At the revPBE level, the (100) surface of AgCu2Sn (Pmn21) (4.4 Å film) (remark: doubtful: it includes the strain energy of another functional's geometry) shows a surface energy of 0.6 J/m².